Within r2SCAN+rVV10, CoCp(CO)2 adsorbed on Ir(111), with a quarter layer of O in fcc hollows (2×2) (coverage 0.98 per nm², intact) (remark: at best metastable, as a reacted form is lower in r2SCAN+rVV10; a bond of the surface opens) is found to have a surface preparation energy (distortion to the adsorption geometry) of 0.80 eV, a ΔE_def of the adsorbate of 2.40 eV and an interaction energy of adsorbate and substrate frozen in their adsorbed geometries of -5.75 eV.
Within r2SCAN+rVV10, Si2Cl6 adsorbed on a free monolayer of WS2 (coverage 0.72 per nm², intact) is found to have a surface preparation energy (distortion to the adsorption geometry) of 0.00 eV, a ΔE_def of the adsorbate of 0.07 eV, an interaction energy of adsorbate and substrate frozen in their adsorbed geometries of -0.54 eV and an adsorption energy contribution from nonlocal vdW correlation of -0.44 eV.
NO adsorbed on bare Pd(111) (coverage 0.95 per nm², intact) was studied in r2SCAN+rVV10, where its surface preparation energy (distortion to the adsorption geometry) equals 0.10 eV, its ΔE_def of the adsorbate equals 0.09 eV, its interaction energy of adsorbate and substrate frozen in their adsorbed geometries equals -2.74 eV, its adsorption energy contribution from nonlocal vdW correlation equals -0.18 eV, its ΔE_ZPE on adsorption equals 0.07 eV and its largest harmonic wavenumber of the adsorbed species equals 1568 1/cm.
BCl3 adsorbed on 4H-SiC(000-1), with one H on each top C atom (coverage 1.02 per nm², intact) was studied in r2SCAN+rVV10, where its surface preparation energy (distortion to the adsorption geometry) equals 0.00 eV, its ΔE_def of the adsorbate equals 0.00 eV, its interaction energy of adsorbate and substrate frozen in their adsorbed geometries equals -0.32 eV, its adsorption energy contribution from nonlocal vdW correlation equals -0.25 eV, its ΔE_ZPE on adsorption equals 0.01 eV and its largest harmonic wavenumber of the adsorbed species equals 945 1/cm.
hexafluorobutadiene adsorbed on fluorinated bixbyite Y2O3(111), with 3.1 bridging F per nm² (molecular adsorption, coverage 0.52 nm⁻²) was studied in r2SCAN+rVV10 (remark: at best metastable, as a reacted form is lower in r2SCAN+rVV10), where its surface preparation energy (distortion to the adsorption geometry) equals 2.07 eV, its ΔE_def of the adsorbate equals 5.05 eV, its interaction energy of adsorbate and substrate frozen in their adsorbed geometries equals -9.40 eV and its adsorption energy contribution from nonlocal vdW correlation equals -0.46 eV.
HNMe2 adsorbed on chlorinated α-Al2O3(0001), with 5.1 terminal Cl and 5.1 bridging OH per nm² (coverage 0.73 per nm², intact) was studied in r2SCAN+rVV10 (remark: distant slab atoms move, so it may depend on the cell's size; at best metastable, as a reacted form is lower in r2SCAN+rVV10), where its surface preparation energy (distortion to the adsorption geometry) equals 1.40 eV, its ΔE_def of the adsorbate equals 0.10 eV, its interaction energy of adsorbate and substrate frozen in their adsorbed geometries equals -2.60 eV and its adsorption energy contribution from nonlocal vdW correlation equals -0.39 eV.
Within r2SCAN+rVV10, CO2 adsorbed on silicon (100)-(2×1) terminated with one F per dimer atom (molecular adsorption, coverage 0.85 nm⁻²) (remark: at best metastable, as a reacted form is lower in r2SCAN+rVV10) is found to have a surface preparation energy (distortion to the adsorption geometry) of 0.01 eV, a ΔE_def of the adsorbate of 0.00 eV, an interaction energy of adsorbate and substrate frozen in their adsorbed geometries of -0.40 eV, an adsorption energy contribution from nonlocal vdW correlation of -0.16 eV, a ΔE_ZPE on adsorption of 0.02 eV and a largest harmonic wavenumber of the adsorbed species of 2418 1/cm.
Within r2SCAN+rVV10, WF6 adsorbate on fluorinated MgO(111), σ(bridging F) = 13.1 nm⁻² (molecular adsorption, coverage 1.09 nm⁻²) is found to have a surface preparation energy (distortion to the adsorption geometry) of 0.00 eV, a ΔE_def of the adsorbate of 0.00 eV, an interaction energy of adsorbate and substrate frozen in their adsorbed geometries of -0.29 eV and an adsorption energy contribution from nonlocal vdW correlation of -0.20 eV.